Simulation summary

| formula | space group | case | functional | remark | result |
|---|---|---|---|---|---|
| BN on CsCl-type RuSi(110) terminated by both Ru and Si | - | - | RPBE//rev-vdW-DF2 | the same calculation in rev-vdW-DF2 missed its lab check; the surface itself rearranges | ΔE$_f$ (vs. BH$_3$(g), NH$_3$(g), H$_2$(g)) 0.36 eV |
| the reaction Ru(C6H6)(chd)* → Ru(cyclo[CH2CHCHCHCHCH])(C6H6)* + H* on Ru(0001) precovered with 7.5 NH per nm² | - | 1.59 nm² cell, chd: 1,3-cyclohexadiene | r2SCAN+rVV10//rev-vdW-DF2 | the same calculation in rev-vdW-DF2 missed its lab check on clean surfaces' barriers | E$_{TS}$ − E$_{IS}$, with the adsorbed reactant as initial state 0.85 eV |
| a-InGaZnO$_4$ | - | O atom (of those within 4 Å) whose 1s level changes most at an O vacancy (charge 0) | r2SCAN with a full core hole | such values missed their lab check; a learned potential made the glass; some sites may ionize in a larger cell; some sites include a lasting rearrangement of the glass | onset energy E$_{onset}$ of the O K absorption edge at 0.25 Mb (average of 64 site values, 1 eV broadening, calibrated against the measured ZnO peak) 531.78 eV; minimum O K-edge absorption onset over 64 sites (cross-section threshold 0.25 Mb, 1 eV broadening, calibrated to the measured ZnO peak) 530.65 eV; O K-edge onset (σ = 0.25 Mb, 1 eV broadening, calibrated to expt. ZnO peak, max. of 64 sites) 532.85 eV; 1σ spread in the O K-edge onset energy across 64 sites 0.48 eV; photon energy at which the O K-edge cross-section first reaches 0.25 Mb, averaged over the 3 sites bonded to 2 Ga and 1 Zn (1 eV broadening, calibrated to the measured ZnO peak) 532.58 eV; photon energy at which the O K-edge cross-section first reaches 0.25 Mb, averaged over the 6 sites bonded to 1 Ga and 2 Zn (1 eV broadening, calibrated to the measured ZnO peak) 531.91 eV |
| polar Pca2₁ Hf$_{0.75}$Zr$_{0.25}$O$_2$ containing La on 6.25% of cation sites together with compensating O-site vacancies on 1.56% of O sites | - | fully relaxed, one Hf$_{23}$Zr$_7$La$_2$O$_{63}$ special quasirandom structure (SQS), single-domain, x_1 along the long axis and x_3 along P, with P referenced to fluorite | HSE06 hybrid DFT | not checked against measurements | stiffness tensor element c$_{44}$ 90 GPa; stiffness tensor element c$_{55}$ 75 GPa; stiffness tensor element c$_{66}$ 112 GPa |
| In-Ga-Zn oxide (amorphous, 1:3:2 metal atomic ratio) | - | O atom (bonded to 1 In and 2 Ga at 1.84 to 2.12 Å), melt-quench model no. 3, without defects | HSE06 on r2SCAN geometries | such values missed their lab check; a learned potential made the glass | ¹⁷O quadrupolar coupling constant C_Q 5.92 MHz |
| Si(100)-(2×1):Cl with one Cl per dimer atom | - | Si2H6 adsorbed, 1.18 nm² periodic slab model | transition-state theory on ωB97M-V//r2SCAN+rVV10 | not checked against measurements; a lower, reacted state exists | log10 of the rate coefficient for molecular desorption in s⁻¹ at 150 °C 12.8 |
| Al/Mo co-doped tetragonal ZrO$_2$ (P42/nmc) with 12.5% Al and 6.25% Mo on the cation sites | - | fully relaxed Zr$_{26}$Al$_4$Mo$_2$O$_{64}$ supercell, one special quasi-random structure | r2SCAN+rVV10 | not checked against measurements; the tetragonal cell is distorted, and is tetragonal only on average | theoretical VBM–CBM gap (counting any defect levels) 2.55 eV |
| 4H-SiC | P6$_3$mc, #186 | pair made of a C interstitial and B on the Si site (C$_{\mathrm{i}}$–B$_{\mathrm{Si}}$), 4H polytype, charge +1, Cs symmetry, local vibrational mode: the 2nd highest of 5 | PBEsol at r2SCAN's lattice | - | harmonic vibrational wavenumber 1149 cm-1 |
| electron-attachment-induced cleavage of vapor-phase (CH$_2$SiH$_3$)$_2$ into neutral SiH$_3$CH$_2$CH$_2$SiH$_2$ and the atomic hydrogen anion | - | parent molecule: 1,4-disilabutane | B2GP-PLYP-D3(BJ)//ωB97X-D3(BJ) | not checked against measurements | thermodynamic threshold energy at 0 K 3.33 eV |
| bare wurtzite ZnO(10-10) | - | ordered monolayer of the phosphonic acid C12H27O3P (R-PO(OH)2 → RPO3H* + H*, R = dodecyl, H* on a surface anion) | BEEF-vdW on rev-vdW-DF2 geometries | this kind of calculation missed its lab check; at one density or more, a proton has passed between the heads, so the equation gives their average form; at one density or more, protons moved, so the layer isn't quite the equation's product | coverage Γ of lowest E per molecule (tested at 2.39, 2.98 and 3.98) 2.39 molecules/nm² |
| (101) surface of α-cristobalite SiO$_2$ with 4.9 Q³ silanols/nm² | - | band of the wag of CH2 bonded to C and N (mixed with the umbrella of CH3 bonded to C; 3 modes per cell) at the reacting site after the step O-H* + Hf(NEtMe)4 → O-Hf(NEtMe)3* + HNEtMe, slab model with a cell area of 1.6 nm² | r2SCAN+rVV10 | not checked against measurements; the product may have lower forms | IR band intensity per simulation cell (electric field along the surface normal) 2.8 km/mol |
| non-crystalline Al$_2$O$_3$ with 7.2 surface OH groups per square nanometer | - | reaction Mo(cht)(CO)3 → Mo(cht)(CO)2* + CO (Mo(cht)(CO)3 = tricarbonyl(cycloheptatriene)molybdenum) at a full inhibitor layer of acetylacetone (enol) (bound by Hacac + OH* → C5H7O2* + H2O; 3.6 per nm²), less one molecule per cell,, 1.11 nm² periodic slab model | r2SCAN+rVV10 | an unconfirmed saddle; one patch of a glass that a learned potential made; the slab has a lower form | q$_B$(reacting O, TS) from Bader charge analysis -1.36 e; q$_B$(reacting Mo, TS) from Bader charge analysis 1.40 e; q$_B$(reacting C, TS) from Bader charge analysis 1.13 e |
| In-Ga-Zn oxide (amorphous, 1:3:6 metal atomic ratio) | - | O atom (bonded to 2 Ga and 2 Zn; 2.62 Å from the defect) at an O vacancy (charge +2; the missing O was bonded to 1 Ga and 3 Zn; nearest metals Zn at 2.1 Å, Zn at 2.4 Å, Ga at 2.5 Å, Ga at 2.9 Å and Zn at 3.2 Å) | r2SCAN meta-GGA | not checked against measurements; a learned potential made the glass; the structure isn't a minimum in HSE06; includes a lasting rearrangement of the glass; without the cell's charged background, about 0.2 eV higher per unit of positive charge; with the core hole its sign may differ | initial-state chemical shift of the O 1s binding energy from its mean in the defect-free film 0.51 eV; change in the atom's initial-state O 1s binding energy on introducing the defect -0.06 eV |
| HfO2 | Pca21 | Sc on Hf's site | r2SCAN meta-GGA | - | scandium Bader net charge at a total defect charge of +1 2.11 e; scandium Bader net charge at a total defect charge of -1 2.14 e |
| slab of Ge(111) whose top-layer atoms are each capped with one H | - | etch step (*Ge)SiHF2 + H2O(g) → *GeH + SiHF2(OH)(g) (H2O breaking the last Si-Ge back bond), lateral cell size: 1.25 nm² | rev-vdW-DF2//r2SCAN+rVV10 | r2SCAN+rVV10 missed its lab check on barriers | reaction barrier measured from the adsorbed initial state 1.01 eV; transition-state energy relative to the separated reactants 0.79 eV; reverse barrier from the adsorbed products 1.72 eV; overall activation barrier including desorption (largest uphill energy difference from any state to a later one) 1.01 eV |
| Nb4N5 | I4/m | r2SCAN structure | r2SCAN + spin-orbit coupling | - | Sharvin conductance per unit area through the (001) plane 0.759 ×10¹⁵ S/m²; Sharvin conductance per unit area through the (100) plane 0.258 ×10¹⁵ S/m²; Sharvin conductance per unit area through the (110) plane 0.273 ×10¹⁵ S/m²; Sharvin conductance per unit area through the (101) plane 0.691 ×10¹⁵ S/m²; Sharvin conductance per unit area through the (111) plane 0.642 ×10¹⁵ S/m² |
| In-Ga-Zn oxide (amorphous, 2:3:1 metal atomic ratio) | - | Ga atom (bonded to 4 O at 1.81 to 1.87 Å), melt-quench model no. 1, without defects | r2SCAN with semicore states | such values missed their lab check; a learned potential made the glass | ⁷¹Ga quadrupole coupling constant (C_Q) 20.2 MHz |
| aqueous Si-O scission with OH⁻ as the etching species (Si(OH)$_2$F-OSiH$_3$ cluster for SiO$_2$) | - | 1 further explicit water, etchant at 1 mol/L, associative path | ωB97M-V/SMD//B3LYP-D4 | this method missed its lab check; the change with temperature is unreliable; with so few waters the separated reactants lie too high, so the etchant seems too reactive | ΔG‡ at 80 °C (maximum rise in G from the reactants or any prior minimum) 49.6 kJ/mol; log₁₀(k$_{TST}$/s⁻¹) per bond (80 °C, [etchant] = 1 M) 5.5 |
| dissociation step SiH(a) → H(a) + Si(a) on a C54-type TiSi$_2$(111) slab terminated by Si | - | - | RPBE//rev-vdW-DF2 | - | E$_{TS}$ − E$_{IS}$, with the adsorbed reactant as initial state 0.37 eV |
| electron-induced dipolar dissociation of gaseous V(OH)$_4$ into V(OH)$_3$⁺ and OH⁻ | - | - | r2SCAN-D4//ωB97X-D3(BJ) | not checked against measurements | thermodynamic threshold energy at 0 K 9.82 eV |
| In-Ga-Zn oxide (amorphous, 1:2:1 metal atomic ratio) | - | O atom (bonded to 1 In, 1 Ga and 1 Zn; 2.65 Å from the defect) at interstitial H (charge -1; as H on metal; nearest metals Ga at 1.7 Å, In at 2.1 Å, In at 2.4 Å, Zn at 2.8 Å and In at 3.0 Å) | LAK on r2SCAN geometries | such values missed their lab check; a learned potential made the glass; usually not the lowest form at this charge; includes a lasting rearrangement of the glass | ¹⁷O quadrupolar coupling constant C_Q 4.31 MHz |
| wurtzite AlN alloyed with Sc at 50% of cation sites, with Sc filling contiguous (0001) planes in turn | - | Al$_{24}$Sc$_{24}$N$_{48}$ periodic cell, no epitaxial constraint, relaxed lattice | r2SCAN meta-GGA | - | static dielectric constant perpendicular to c at fixed strain 10.52; clamped static relative permittivity along the c axis 11.78 |
| Σ3 (110) twist grain boundary in fcc Ir | - | - | PBEsol + Landauer transport | the same calculation in r2SCAN missed its lab check | area-normalized resistance 0.600 fΩ m²; average reflection probability R 54.9 %; Landauer G/A 0.9153 ×10¹⁵ S/m² |
| gas-phase reaction SeH(NHtBu) → Se + tBuNH2 | - | - | ωB97M-V//PBE0-D3(BJ) | not checked against measurements; the products need a change of spin | ΔH‡ (298 K), one step 145.1 kJ/mol; Gibbs free energy of activation at 298 K and 1 bar (one step) 145 kJ/mol; Gibbs free energy of activation at 500 K and 1 bar (one step) 146 kJ/mol; Gibbs free energy of activation at 700 K and 1 bar (one step) 147 kJ/mol |
| gas-phase reaction BEt3 → BEt2 + Et | - | - | PBE0-D3(BJ) | not checked against measurements | bond dissociation enthalpy (BDE) at 298 K 401.4 kJ/mol; reaction entropy ΔS$_r$ (298 K, 1 bar) 208 J/(mol K) |
| SiO$_2$ on Si$_{0.75}$Ge$_{0.25}$(001) pseudomorphic to Si | - | Si dangling bond (backed by two Si and one Ge, a model of the Pb1 centre) near the interface, 1.0 Å into the Si0.75Ge0.25 from interface 1, total charge 0, reaction: Si-H + H2O → Si-OH + H2 | r2SCAN + harmonic transition-state theory | one path at one site in one model; the products have a lower arrangement; only H's modes are counted; no tunnelling; not checked against measurements | hydrogen-to-deuterium isotope effect on the backward reaction rate at 125 °C 2.2; hydrogen-to-deuterium isotope effect on the backward reaction rate at 400 °C 2.1 |
| ZrO$_2$ in the tetragonal P42/nmc structure with La replacing 12.5% of the cations, charge-balanced by vacancies on 3.12% of the O sites | - | in-plane cell vectors of the polar phase's (001) plane scaled by 0% biaxial strain, own orientation of lowest energy, one special quasi-random Zr$_{28}$La$_4$O$_{62}$ cell | GGA-PBEsol | not checked against measurements; the tetragonal cell is distorted, and is tetragonal only on average | pseudocubic lattice parameter, shortest axis 5.127 Å; intermediate axis length of the pseudocubic unit cell 5.134 Å; max(a$_{pc}$, b$_{pc}$, c$_{pc}$) 5.257 Å |
| Cl-covered GaAs(110) at a coverage of 8.9 Cl atoms/nm², starting from the clean surface | - | removal of one surface atom as GaCl3(g), in-plane supercell area: 1.35 nm2 | rev-vdW-DF2//r2SCAN+rVV10 | not checked against measurements; a rebuilt layer, which a real surface needn't reach; an upper bound | energy of removal at the most favourable site found, using surface ligands where any are needed 0.82 eV |
| a 2-atom Co cluster on bare MgO(100) | - | unreacted with the surface | rev-vdW-DF2 | the same calculation in r2SCAN+rVV10 missed its lab check | energy of the heaped or upright form less the flat-lying form 0.25 eV |
| hcp Co | P6$_3$/mmc, #194 | pair made of a lattice vacancy and a substitutional Ge impurity (Va$_{\mathrm{Co}}$–Ge$_{\mathrm{Co}}$), at the global minimum of its migration energy profile | GGA-PBEsol | - | on-site magnetic moment of the solute -0.1 μB; change in total magnetic moment due to the defect -4.7 μB |
| the gas-phase protolysis MoCp(CO)2(NO) + HCl → MoCl(CO)2(NO) + CpH | - | - | ωB97X-D3(BJ) | - | r(Mo–Cl) for the bond formed in the first product 2.31 Å; MBO(Mo–Cl) for the new bond in the first product 0.88; Mo Hirshfeld charge (first product) 0.47 e; length of the newly formed H–C bond in the second product 1.11 Å; Mayer's bond order for the new hydrogen-carbon bond in the second-listed product 0.92 |
| gaseous W(N2) | - | name: (dinitrogen)tungsten | ωB97X-D3(BJ) | a ground state's spin is unsure | vibrational wavenumber in the harmonic approximation (mode 1 out of 4, lowest first) 311 cm-1; vibrational wavenumber in the harmonic approximation (mode 2 out of 4, lowest first) 313 cm-1; vibrational wavenumber in the harmonic approximation (mode 3 out of 4, lowest first) 357 cm-1; vibrational wavenumber in the harmonic approximation (mode 4 out of 4, lowest first) 2143 cm-1 |